DFT results

Ca₂AlF₈ [C2/m, #12], (100) slab, film thickness 13.1 Å by hybrid DFT (HSE06) -> density of states within about 0.2 eV of the Fermi energy 0.433 states/eV per atom
Cd3Hg2S2Te3 [R3m] by mBEEF -> theoretical energy band gap 0.00 eV
TiTaWAl [P4mm] by DFT (PBEsol) -> bulk modulus 177 GPa
ScPdGa4 [P21/m], neutral Pd-on-Ga antisite (6-fold site), 24-atom cell, from the pure elements by hybrid DFT (HSE06) (remark: doubtful: it includes the strain energy of another functional's geometry) -> energy of formation -1.25 eV